With DFT-LDA, we obtain for TaRhNiCu (I-4m2) (remark: doubtful: it includes the strain energy of another functional's geometry) a formation energy from the elements of -0.35 eV/atom. With r²SCAN, we obtain for CaPtAs (P-6m2) an a-axis length of 4.226 Å and a c of 4.148 Å. Calculations on the (11-20) surface of ScAgSn (P-6m2) (9.3 Å film) with vdW-DF yield a work function Φ of 4.00 eV. Calculations on TiAgCuAl (P4mm) with TM yield a D(E) averaged from about 0.2 eV below to about 0.2 eV above EF of 0.681 states/eV per atom and a mean magnitude of the group velocity on the Fermi surface of 3.623 10⁵ m/s. Calculations on the (101) surface of TaRu₃Si₂ (P4/mmm) (11.1 Å film) with optB88-vdW (remark: doubtful: it includes the strain energy of another functional's geometry) yield a surface formation energy of 2.62 J m-2. Calculations on the (100) surface of WCrB (Immm) (7.6 Å film) with HISS yield a work function Φ of 4.35 eV. Calculations on neutral interstitial C (Cᵢ) in Hf₄TiCN₄ (I4/m) (30-atom cell, from the pure elements) with r²SCAN yield a ΔEf of 3.90 eV. Calculations on the (101) surface of MgSc₅Ir₄ (P4/mmm) (12.3 Å film) with r²SCAN yield a surface formation energy of 2.11 J m-2. Calculations on the (10-10) surface of Cr2Al (P-3m1) (3.5 Å film) with HSE yield a work function Φ of 3.78 eV. Calculations on the (010) surface of Rb₄IrO₄ (C2/m) (9.7 Å film) with DFT-LDA yield a maximum local spin moment of 1.421 μB. With HSE, we obtain for In substituting for Sb in Zr6PtSb2 (P31m) (1 in 12) a D(E) averaged from about 0.4 eV below to about 0.4 eV above EF of 0.534 states/eV per atom. Calculations on Mg2SnSiN4 (I-42m) with HSE yield an a-axis length of 4.499 Å and a c of 9.483 Å. Calculations on a film with its surfaces parallel to the (100) planes of Pd₄AgSn (about 8 Å thick (on the ordered crystal's own axes), with Ni for the outermost Pd) with GGA-PBEsol yield a net magnetic moment μ of 0.03 μB/atom. With PET-MAD-S 1.6+D3(BJ) (machine-learned potential), we obtain for InGa₃BP₅ (R3m) a formation energy from the elements of -0.29 eV/atom. Calculations on the (110) surface of CuZnAs (F4̄3m) (8.1 Å film) with r²SCAN+rVV10 yield a D(E) averaged from about 0.2 eV below to about 0.2 eV above EF of 0.164 states/eV per atom. Calculations on LuBiO₂ (R3̄m) with MACE-MPA-0 (machine-learned potential) yield a volume of 17.6 Å³ per atom. With r²SCAN+rVV10, we obtain for MgPdGa (P6̄2m) a D(E) averaged from about 0.4 eV below to about 0.4 eV above EF of 0.345 states/eV per atom. With r²SCAN, we obtain for the (010) surface of MgRhSi₂ (Cmcm) (17.9 Å film) a ⟨dNN⟩ of 2.489 Å, a vertical distance between the film's topmost and bottommost nuclei of 16.53 Å and a shortest interatomic distance of 2.440 Å. Calculations on substitutional Sn on the Ga site (Sn_Ga) in LaCu₂Ga₃ (P6/mmm) (1 in 18) with GGA-PBEsol yield a D(E) averaged from about 0.4 eV below to about 0.4 eV above EF of 0.337 states/eV per atom. With GGA-PBEsol, we obtain for Co3Ni2Ag3 (Cmmm) a density of 10.05 g/cm³, a ⟨dNN⟩ of 2.566 Å, an a-axis length of 7.345 Å, a b of 7.423 Å, a c of 3.746 Å and a mean bond length at the Ni site for 12-fold coordination of 2.624 Å. With r²SCAN+D3(BJ), we obtain for substitutional As on the Te site (As_Te) (next to 2 Ti and 1 Zr) in ZrTiSe₃Te (Pm) (1 in 4) a D(E) averaged from about 0.4 eV below to about 0.4 eV above EF of 0.272 states/eV per atom. With GGA-PBEsol, we obtain for Ga substituting for Al in Hf2Ta2AlC3 (P63/mmc) (12.5% Ga) a D(E) averaged from about 0.4 eV below to about 0.4 eV above EF of 0.257 states/eV per atom. Calculations on the (100) surface of LaPdGaAl2 (Imm2) (8.6 Å film) with PET-MAD-S 1.6 (machine-learned potential) yield a surface formation energy of 1.27 J m-2. With BEEF-vdW, we obtain for substitutional Ca on the In site (Ca_In) in B2 PdIn (1 in 16) a D(E) averaged from about 0.4 eV below to about 0.4 eV above EF of 0.387 states/eV per atom. With r²SCAN, we obtain for a film with its surfaces parallel to the (0001) planes of Mg₆Ir₂Rh (about 8 Å thick (on the ordered crystal's own axes), with Hg for the outermost Mg) a work function Φ of 4.16 eV. With r²SCAN, we obtain for the (001) surface of Ta₆Nb₅ (C2/m) (6.2 Å film) a ⟨dNN⟩ of 2.690 Å, a vertical distance between the film's topmost and bottommost nuclei of 4.938 Å and a shortest interatomic distance of 2.491 Å. With r²SCAN+SOC, we obtain for the (100) surface of Cu₃In (I4/mmm) (3.8 Å film) a work function Φ of 4.26 eV. Calculations on the neutral Te vacancy (V_Te) (next to 3 Pb) in a sheet of PbZnTe₂ (36-atom cell) with r²SCAN (remark: doubtful) yield an electron affinity (EA) of 4.56 eV. Calculations on the (101) surface of Nb₅W₄Mo (P4/mmm) (9.4 Å film) with r²SCAN yield a surface formation energy of 3.38 J m-2. With HSE, we obtain for the (112̄0) surface of GaAl₄N₂As₃ (R3m) (3.7 Å film) (remark: doubtful: the cells may differ in a second way, such as a distortion that only some of them made, so their differences needn't come from the stated change) an electron affinity (EA) of 3.36 eV. Calculations on the (100) surface of LaZn₂GaAl (Imm2) (10.5 Å film) with GGA-PBEsol yield a D(E) averaged from about 0.2 eV below to about 0.2 eV above EF of 0.582 states/eV per atom. With r²SCAN+D3(BJ), we obtain for MoW₂ZrS₆Te₂ (Imm2) a density of 6.649 g/cm³, a ⟨dNN⟩ of 2.479 Å, an a-axis length of 3.347 Å, a b of 25.76 Å, a c of 5.806 Å and a mean bond length at the W site for 3-fold coordination of 2.406 Å.